r2SCAN, of the electrons alone, at long wavelengths run on LuAc₂GaO₆ (#225) finished: optical refractive index = 2.130, birefringence magnitude = 0.000
DD-RSH-CAM with spin-orbit coupling run on SrPb₂F₆ (#71) finished: calculated DD-RSH-CAM minimum direct gap minus fundamental gap = 0.47 eV
r2SCAN+rVV10 run on Heusler Pd₂ZrAl finished: formation energy per atom = -0.82 eV atom⁻¹
r2SCAN+rVV10 run on Pr₂Os₃Rh₃B₄ (#191) finished: charge-current spin polarization Pj (majority spin positive) = 0.0 %, root-mean-square Fermi speed ⟨v_F²⟩^(1/2) = 3.50 10⁵ m/s, minimum directional plasma frequency = 2.26 eV, ρλ product = 17.7 10⁻¹⁶ Ω m², resistivity–mean free path product along the most favorable axis = 8.9 10⁻¹⁶ Ω m², (ρλ)_max (worst axis) = 34.8 10⁻¹⁶ Ω m²
r2SCAN run on Cd4Al6O12Te (I-43m) finished: average volume per atom = 15.7 Å³/atom
HSE06 run on KFe₂AsSe (#38) finished: calculated band gap Eg = 1.75 eV
r2SCAN run on ZrSnN₂ (#160) finished: mass per unit volume = 5.97 g cm⁻³, decomposition energy ΔEd (compound minus competing phases) = 299 meV atom⁻¹, cohesion energy = 5.39 eV atom⁻¹
r2SCAN run on HfOs₂P₂ (#164) finished: average volume per atom = 15.8 Å³/atom